Q: What does HSE06 hybrid DFT give for amorphous InGaZnO4 (remark: a learned potential made the glass; this method's gaps are too narrow, to judge by measurements; larger cells give narrower gaps)?
A: The calculated bandgap with tail states included is 2.49 eV.

Task: estimate the r2SCAN with HSE06 band edges + a polaron self-interaction correction result for Ga on Si's site in HfSiO4 (I41/amd) (remark: a charge may not be stable; such peaks were too low in GaN; this method missed its lab check on levels).
Answer: luminescence peak if a centre of charge 0 captures an electron radiatively 4.82 eV

Task: estimate the DFT (PBEsol) result for P42/nmc-phase HfO2 whose cation sites are 6.25% Y and whose O sites are 1.56% vacant, the vacancies compensating the dopant (in-plane lattice fixed to the polar phase's (111) plane at +1% biaxial strain, most stable orientation of this phase, one Hf30Y2O63 special quasirandom structure) (remark: the same calculation in r2SCAN+rVV10 missed its lab check; the tetragonal cell is distorted, and is tetragonal only on average).
Answer: ⟨ε^S⟩, static relative permittivity 51.1, static ε_zz at fixed strain, z along the film normal and the fourfold axis at about 55° to z 32.3, minimum principal static dielectric constant (clamped, constant strain) 20.2, intermediate principal static dielectric constant at constant strain 39.3 and largest principal static ε_r at constant strain 93.6

Q: What does r2SCAN ΔSCF on r2SCAN+rVV10 geometries give for a C atom (in C4H10Ga; bonded to 2 H, C and Ga; one of 2 alike) of reacted GaEt3 (split into C4H10Ga (on O) and C2H5 (on Mo)) on Mo(110)-(2×1) with 0.5 ML of O in threefold hollow sites (adsorption density 0.89 nm⁻²) (remark: not checked against measurements; other products may be lower)?
A: The core-level C 1s binding-energy shift (relative to C bonded to 2 H, C and Ga in gaseous GaEt3, after adding the adsorbate-free surface's work function) is -0.39 eV, the initial-state part of the C 1s shift (relative to C bonded to 2 H, C and Ga in gaseous GaEt3, after adding the adsorbate-free surface's work function) is 1.32 eV and the final-state (screening) part of the C 1s shift (relative to C bonded to 2 H, C and Ga in gaseous GaEt3, after adding the adsorbate-free surface's work function) is -1.71 eV.

Task: estimate the HSE06 hybrid DFT result for gallium-site osmium (OsGa) in monoclinic gallium oxide (lowest-energy structure taken separately for each charge) (remark: the supercell may bias an open shell's anisotropy; not checked against measurements).
Answer: ΔE^f (q = +2, E_F = E_v, hydrostatic, ΔV/V_0 = -1.5%) 68 meV, ΔE^f (q = +2, E_F = E_v, hydrostatic, ΔV/V_0 = +1.5%) -67 meV, change in defect formation energy at -2% biaxial strain in the (001) plane for charge state +2, with the Fermi level at the VBM 91 meV, change in defect formation energy at +2% biaxial strain in the (001) plane for charge state +2, with the Fermi level at the VBM 81 meV, formation energy change ΔE_form at the VBM for defect charge +2 (uniaxial stress ∥ [100], -1% strain) -11 meV and formation energy change ΔE_form at the VBM for defect charge +2 (uniaxial stress ∥ [100], +1% strain) 13 meV

Task: estimate the harmonic transition-state theory on optB88-vdW//rev-vdW-DF2 result for the dissociation of an adsorbed C6 chain into 2 adsorbed CCC fragments on the Si-terminated NbSi2(10-12) surface (chain-C6: a chain of bare carbon atoms) (remark: the same calculation in rev-vdW-DF2 missed its lab check on barriers; the surface itself rearranges).
Answer: lg(k_fwd/s⁻¹) at 200 °C -2.5, lg(k_fwd/s⁻¹) at 300 °C 0.5, lg(k_fwd/s⁻¹) at 400 °C 2.6 and log10 of the backward rate constant in site⁻¹ s⁻¹ at 300 °C and unit coverages -5.2

Q: What does B2GP-PLYP-D3(BJ)//ωB97X-D3(BJ) give for the gas-phase dissociative ionization e⁻ + Rh(acac)(C4H6) → Rh(acac)⁺ + 1,3-C4H6 + 2 e⁻ (acac: acetylacetonato, ligand: butadiene) (remark: not checked against measurements)?
A: The reaction threshold energy from thermochemistry at 0 K is 10.42 eV.

Task: estimate the RPBE//rev-vdW-DF2 result for H2O(ads) on CoSi(100) with Co/Si termination (remark: the same calculation in rev-vdW-DF2 missed its lab check).
Answer: surface binding energy of the adsorbate, E_b (negative if bound) -0.30 eV

Task: estimate the PBE0-D3(BJ)/SMD//B3LYP-D4 result for aqueous Si–N bond cleavage in Si(NHSiH3)F2-NHSiH3 (Si3N4 cluster model) by H2O with the assistance of H3PO4 (associative pathway, 3 additional explicit waters, etchant concentration 1 mol/L) (remark: this method missed its lab check; in ωB97M-V/SMD it lies below a neighboring minimum, so is no barrier from that side).
Answer: Gibbs free energy of TS5 (H transfer) relative to the separated reactants at 25 °C -25.2 kJ/mol

Q: What does PBE0-D3(BJ)//ωB97X-D3(BJ) give for the gas-phase dissociative ionization e⁻ + PPhCl2 → PCl2⁺ + Ph + 2 e⁻ (remark: not checked against measurements)?
A: The reaction threshold energy from thermochemistry at 0 K is 12.00 eV.

Task: estimate the r2SCAN molecular dynamics result for one impact of a neutral 15 eV He atom on bare W(100) (incident along the normal, on a line that passes 0.81 Å from W at the top and 1.67 Å from W 1.5 Å below the top, slab at 0 K, depths below the host's highest atom, negative above it) (remark: one trajectory, not a mean).
Answer: kinetic energy (KE) of the substrate atoms at a simulation time of 0.5 fs 0.00 eV, kinetic energy (KE) of the substrate atoms at a simulation time of 2.9 fs 0.00 eV, kinetic energy (KE) of the substrate atoms at a simulation time of 5.3 fs 0.00 eV, kinetic energy (KE) of the substrate atoms at a simulation time of 7.8 fs 0.00 eV, kinetic energy (KE) of the substrate atoms at a simulation time of 10.6 fs 0.07 eV and kinetic energy (KE) of the substrate atoms at a simulation time of 11.1 fs 0.13 eV

Task: estimate the r2SCAN meta-GGA result for cleavage fracture on (010) planes in monoclinic hafnium oxide (P21/c) (isostructural with baddeleyite, a < b < c, beta = 100 deg, cleavage plane between adjacent O layers 0.08 Å apart in the bulk).
Answer: traction at a rigid opening displacement of 1.05 Å 34.0 GPa, traction at a rigid opening displacement of 1.4 Å 21.8 GPa, traction at a rigid opening displacement of 1.9 Å 10.4 GPa, traction at a rigid opening displacement of 2.6 Å 3.68 GPa and traction at a rigid opening displacement of 3.6 Å 0.88 GPa